Simulation summary

At the vdW-DF-C09 level, zinc blende aluminum nitride (ε$_{biax}$ = -2% in the (111) plane) shows a lowest optical phonon at the zone centre (negative if imaginary) of 677.3 cm⁻¹.